Computed values

Within ωB97M-V with measured sublimation enthalpies, the reaction IrF6(g) + 3 SiH(CH3)3(g) → Ir(s) + 3 SiF(CH3)3(g) + 3 HF(g) (remark: this method missed its lab check) is found to have a reaction enthalpy ΔH at T = 298 K of -11.87 eV.

A freestanding nanowire (growth direction [100], diameter 0.59 nm) of cubic TiN (titanium mononitride) (Fm-3m) (12 atoms per repeat, as Ti6N6, 300 K, current along the wire) was studied in DFT (r2SCAN) (remark: not checked against measurements), where its ballistic conductance at E − E_F = -0.2 eV equals 4.06 G₀, its ballistic conductance at E − E_F = -0.1 eV equals 4.80 G₀, its ballistic conductance at E − E_F = +0.1 eV equals 4.12 G₀ and its ballistic conductance at E − E_F = +0.2 eV equals 3.29 G₀.

An O atom (bonded to 2 Ga and 1 Zn; 2.71 Å from the defect) at an O vacancy holding two H (charge 0; as two H on metals; the missing O was bonded to 2 Ga and 1 Zn; nearest metals Ga at 1.7 Å, Ga at 1.9 Å, Zn at 3.4 Å, In at 3.9 Å and Ga at 4.1 Å) in low-density amorphous InGaZnO4 (5.24 g/cm³) was studied in HSE06 on r²SCAN geometries (remark: such values missed their lab check; a learned potential made the glass), where its C_Q (e²qQ/h) of ¹⁷O equals 5.00 MHz.

The reaction La-O + H2O → La-OH + H-O of one molecule with one La-O bond in amorphous-phase LaAlO3 (at one 2.5 Å bond picked as typical, with the attacked La bonded to 8 O, and the leaving O to 1 Al and 3 La at angles of 92°, 98° and 104° to the bond, with the molecule beside it, before it reacts) was studied in r²SCAN+rVV10 (remark: a learned potential made the glass; other bonds change too), where its r(La_attacked–O_leaving) equals 2.49 Å, its r(La_attacked–O_molecule) equals 3.67 Å, its interatomic distance between the reacting molecule's O and the migrating H equals 1.01 Å and its distance d(O–H) between the leaving and transferred atoms equals 2.89 Å.

H2 adsorbed on bare CoSi2(111), ending in a Si-Co-Si trilayer (1.10 nm² cell, gas at 10 Pa) was studied in transition-state theory on r²SCAN+rVV10 (remark: not checked against measurements), where its common logarithm of the fraction of sites occupied by the intact molecule at equilibrium at 250 °C, disregarding reactions equals -6.2.

Within r²SCAN-D4//ωB97X-D3(BJ), the gas-phase reaction e + SiCl3(NSi2H6) → SiCl2(NSi2H6) + Cl⁺ + 2e (remark: not checked against measurements) is found to have an E_th (thermochemical, 0 K) of 17.66 eV.

the exchange reaction Ta(CH3)3Cl2(g) + SiH2Cl2(g) → Ta(CH3)2Cl3(g) + SiH2ClCH3(g) was studied in PBE0-D3(BJ)//ωB97X-D3(BJ) (remark: not checked against measurements), where its activation enthalpy ΔH‡ at 298 K for the singlet pathway from isolated reactants equals 130.4 kJ mol⁻¹.

Within r²SCAN with semicore states, an O atom (bonded to 3 In at 2.09 to 2.30 Å) in amorphous In-Ga-Zn oxide (In:Ga:Zn = 10:1:1) (defect-free, quenched sample 4) (remark: such values missed their lab check; a learned potential made the glass) is found to have a C_Q (e²qQ/h) of ¹⁷O of 5.03 MHz.

An O atom (bonded to 3 Ga; 3.81 Å from the defect) at an O vacancy holding one H (charge -1; as H on metal; the missing O was bonded to 3 Ga; nearest metals Ga at 1.5 Å, Ga at 1.7 Å, Ga at 2.2 Å, Ga at 2.9 Å and Ga at 3.4 Å) in amorphous Ga2O3 was studied in HSE06 on r²SCAN geometries (remark: such values missed their lab check; a learned potential made the glass; metals trap two of the electrons, and in HSE06 such forms are almost never as stable as charge +1; includes a lasting rearrangement of the glass), where its C_Q (e²qQ/h) of ¹⁷O equals 4.07 MHz.

Within PBE0-D3(BJ)/SMD//B3LYP-D4, the aqueous cleavage of the B-O bond of [B(OH)3-OSiH3]⁻ (a cluster model of borosilicate glass) by acid hydrolysis with H3O⁺ (3 further explicit waters, etchant at 1 mol/L, dissociative path) (remark: this method missed its lab check) is found to have an effective activation Gibbs energy at 25 °C (maximum rise above the lowest preceding minimum, reactants included) of 36.9 kJ mol⁻¹ and a log10 of the per-bond transition state theory rate in s⁻¹ at 25 °C in 1 M etchant of 6.3.

SiCl3OH bound to the silicon-terminated (10-11) face of hexagonal-phase MoSi2 was studied in detailed balance with unit sticking on optB88-vdW//rev-vdW-DF2 (remark: the same calculation in rev-vdW-DF2 missed its lab check on binding energies), where its desorption rate constant at 200 °C, log10(k/s⁻¹) equals 10.3, its desorption rate constant at 300 °C, log10(k/s⁻¹) equals 11.4 and its desorption rate constant at 400 °C, log10(k/s⁻¹) equals 12.1.

The migration of a lattice Pd atom into a neighboring V_Pd site in orthorhombic PdSi (palladium monosilicide) (Pnma) (2.91 Å jump with fractional vector -0.01, -0.5, -0.38) was studied in RPBE (remark: not checked against measurements), where its activation barrier for the jump equals 1.41 eV.

Within PBEsol ΔSCF on r²SCAN+rVV10 geometries, a Cl atom (bonded to Si, and to Ru of the surface) of intact adsorbed SiH3Cl on O(2×2)/Ru(0001) surface with hcp-site O at 1/4 ML coverage (coverage 0.99 per nm²) (remark: not checked against measurements; at best metastable, as a reacted form is lower) is found to have a chemical shift of the chlorine 2p3/2 binding energy relative to chlorine bonded to silicon in SiH3Cl vapour, corrected by adding the work function of the adsorbate-free surface of -1.07 eV.

CH_ad → C_ad + H_ad on the (110) surface of Mo was studied in optB88-vdW//rev-vdW-DF2 (remark: the same calculation in rev-vdW-DF2 missed its lab check), where its forward barrier E_a,fwd, referenced to the adsorbed reactant equals 1.17 eV.

Within DFT (r2SCAN), an O atom (bonded to 2 In and 2 Zn; to 3 In and 1 Zn without the defect; 3.66 Å from the defect) at an O vacancy (charge 0; the missing O was bonded to 4 In; nearest metals In at 1.9 Å, In at 2.0 Å, In at 2.6 Å, In at 2.6 Å and In at 3.6 Å) in amorphous indium gallium zinc oxide with an atomic ratio of In:Ga:Zn = 3:1:1 (remark: not checked against measurements; a learned potential made the glass; with the core hole its sign may differ) is found to have a ΔE_B(O 1s, initial state) with respect to the pristine-film O average of 0.09 eV and an initial-state O 1s core-level shift (CLS) from the same atom's binding energy in the pristine structure of -0.28 eV.

An interstitial Co atom (Co(i)) in m-hafnia (charge +2, spin 1/2, about Ci symmetry, nucleus: O with 4 Hf at 2.16 to 2.27 Å, 2.61 Å from the atom with the most spin, mean of 2 alike) was studied in DD-PBE0 on HSE06 geometries, where its ¹⁷O A_iso equals -16.0 MHz, its anisotropic ¹⁷O hyperfine coupling constant b (A∥ = a + 2b) equals -4.40 MHz, its e²qQ/h for ¹⁷O equals 1.20 MHz and its local spin population from Voronoi analysis equals 0.025 electrons.